{"formula": "R-3m SrZrN2(10-14)/Pnma Ca2Sn(100) heterojunction", "xc": "r2SCAN+rVV10 with HSE06 band edges", "barrier height for holes going from the film to the substrate [eV]": -2.19, "barrier height for electrons going from the substrate to the film [eV]": -1.42}
{"formula": "Fm-3m PbS(100) on Fm-3m KCl(100)", "xc": "r2SCAN+rVV10 with HSE06 band edges", "barrier height for holes going from the film to the substrate [eV]": 3.23, "barrier height for electrons going from the substrate to the film [eV]": -2.93}